compound, case, theory, remark, smallest-magnitude principal value of the ⁴⁷Ti hyperfine tensor [MHz], principal titanium-47 hyperfine parameter of intermediate magnitude [MHz], principal value of A(⁴⁷Ti) with the largest magnitude [MHz], core correction A_1c to the isotropic ⁴⁷Ti HFCC [MHz]
baddeleyite-type HfO2, "titanium-silicon pair (Ti_Hf–Si_Hf), charge -1, spin 1/2, about C1 symmetry, nucleus: Ti with 7 O at 2.01 to 2.33 Å and 1 Si at 2.83 Å, part of the defect and with the most spin", DFT-HSE06, "transition-metal guests' couplings missed their lab check; much of the isotropic part may be the PAW potential's error; the orbital term is left out, and may be large", 15.5, 42.2, 78.1, 61.3